Calculated properties

formula, space group, case, functional, remark, result
(101) twin GB in NiSi (MnP prototype), -, -, r²SCAN, a lower structure may exist, shortest nickel-nickel distance 2.54 Å; smallest distance between an nickel atom and any silicon atom 2.23 Å; shortest silicon-silicon distance 2.62 Å
bixbyite In2O3, Ia-3, "Ti on In's site next to interstitial O, charge 0, spin 1/2, on the In site with 6 O at a mean 2.19 Å, about C1 symmetry, nucleus: In with 6 O at 2.12 to 2.27 Å, 2.64 Å from the atom with the most spin", PBEsol on HSE06 geometries, "this charge is never the stable one; the sign means little, as η is near 1", ¹¹⁵In nuclear quadrupole coupling constant 149 MHz
AlH2(CH3) adsorbed on Al-terminated θ-CuAl2(001), -, -, optB88-vdW//rev-vdW-DF2, the same calculation in rev-vdW-DF2 missed its lab check, adsorption energy (negative values indicate binding) -1.89 eV; formation energy w.r.t. Al(s) + CH₄(g) + H₂(g) -0.48 eV
TiSi₂, "Cmcm, No. 63", "interstitial fluorine diffusion, highest saddle point for diffusion in the (010) plane, F coordinated by 2 Si and 1 Ti", r²SCAN, -, energy ħω of the lower of the two F modes transverse to the diffusion path (frozen lattice) 30 meV; upper local-mode energy ħω_⊥ of fluorine transverse to the path (frozen host) 74 meV
a Si dangling bond (backed by two Si and one O) near the interface of ZrO2/SiO2 on Si(001), -, "0.6 Å into the Si from interface 1, the upper (001) face of Si against SiO2", HISS, one site in one model; one charge is only metastable; the same calculation in HSE06 failed its lab check, "E(0/-1) − EV, with EV of Si 1.69 eV"
near-interface Si dangling-bond defect (three C neighbors) in the polar-face SiO₂/4H-SiC stack after substitution of P for the undercoordinated atom, -, "interface 1 (SiO₂ on the silicon face, (0001), of 4H-SiC), 0.8 Å into the 4H-SiC", HSE, one site in one model; this method missed its lab check, "isotropic P-31 hyperfine coupling of the atom with the largest spin density, charge state +1 997.7 MHz"
non-crystalline SiO₂ with 4.1 surface OH per nm², -, "reaction O-H* + (O)2HfCl2* → (O)3HfCl* + HCl (later ligand exchange; following O-H* + HfCl4 → O-HfCl3* + HCl and then O-H* + O-HfCl3* → (O)2HfCl2* + HCl; the grafted Hf is bonded to two O and one OH of the surface), periodic surface cell, 1.45 nm²", HSE06-D3(BJ)//r²SCAN+rVV10, not checked against measurements; one patch of a glass that a learned potential made, energy of reaction to the separated products 1.30 eV; surface reaction energy excluding product desorption 0.71 eV; energy cost of desorbing the gaseous product from the surface 0.59 eV
SiGe cluster model SiH₂(GeH₃)-H undergoing Si-H oxidation by H₂O₂ in water, -, "reactants plus 3 explicit H2O, etchant conc. 1 M, multistep oxidative route", PBE0-D3(BJ)/SMD//B3LYP-D4, this method missed its lab check, "ΔG‡(25 °C, largest rise from reactants or any earlier minimum) 124.9 kJ mol⁻¹; log10 of the Eyring rate constant per bond (s⁻¹) at 25 °C and 1 M etchant -9.1"
"Mo(110), with half a layer of O in threefold hollows (2×1)", -, "Ru atom (bonded to 7 C) of intact adsorbed tricarbonyl(1,3-cyclohexadiene)ruthenium, coverage 0.89 per nm²", PBEsol ΔSCF on r²SCAN+rVV10 geometries, "its lab check passed, but had no case like this; its calibration, in a metal, may not carry over; at best metastable, as a reacted form is lower; less sure for a transition metal in a compound", "Ru 3d5/2 binding energy (referenced to the Fermi level, calibrated to one measured line) 280.60 eV"
a shorted capacitor of tetragonal (P4mm) PbTiO3 (001) between Pt(001) electrodes, -, "17 cation planes thick, ending in PbO, fcc Pt strained to fit the film, abrupt single-domain model, with La in place of all the outermost cations at its top interface", TASK on r²SCAN+rVV10 geometries, "not checked against measurements; carriers spilled into the film in r2SCAN+rVV10, so barriers and fields reflect a pinned band edge, not the interface; a band edge is near the Fermi level in r2SCAN+rVV10, so carriers may spill into the film; such voltages were far off in lab checks, mostly with the wrong sign", Vbi at D = 0 (top electron barrier minus bottom) -0.66 V
amorphous HfO2 with 6.7 OH per nm², -, "reaction C4H10N* + H2O → BuNH2 + OH* at a full inhibitor layer of butylamine (bound by BuNH2 + OH* → C4H10N* + H2O; 4.2 per nm²), 1.19 nm² cell", rev-vdW-DF2//r²SCAN+rVV10, r2SCAN+rVV10 missed its lab check on layers' densities and losses; a higher saddle may lie on the way; a lower path may exist; an unconfirmed saddle; one patch of a glass that a learned potential made, ΔE‡ (from the adsorbed state) 0.92 eV; transition-state energy referenced to the reactants at infinite separation 0.17 eV
the reaction IrF6* → IrF5* + F* on Ir(111) precovered with 3.9 NH per nm², -, 1.03 nm² cell, r²SCAN+rVV10//rev-vdW-DF2, "the same calculation in rev-vdW-DF2 missed its lab check on clean surfaces' barriers; the layer has a lower arrangement that the search missed; the barrier may be far too high, as the path may not begin at the reactant's lowest pose; the search may have missed a lower arrangement of the layer", "activation energy (Ea) relative to the adsorbed reactant state 0.43 eV; ETS relative to the gas-phase reactant -3.18 eV; change in apparent activation energy relative to the clean surface, both measured from the gas phase -0.42 eV"